Simulation summary

| Formula | System | Functional | Remark | Distance between the attacked Al and the leaving N [Å] | Distance of the molecule's fluorine atom from the attacked aluminum atom [Å] | Interatomic distance between the reacting molecule's F and the migrating H [Å] | d(N_leaving–H_transferred) [Å] |
|---|---|---|---|---|---|---|---|
| AlN with an amorphous structure | reaction Al-N + HF → Al-F + H-N of one molecule with one Al-N bond, at one 1.86 Å bond picked for a low product, with the attacked Al bonded to 4 N, and the leaving N to 4 Al at angles of 94°, 101° and 139° to the bond, in the product | r2SCAN+rVV10 | a learned potential made the glass; other bonds change too; the molecule falls apart with no barrier; the attacked bond doesn't fully break | 1.96 | 1.89 | 3.30 | 1.03 |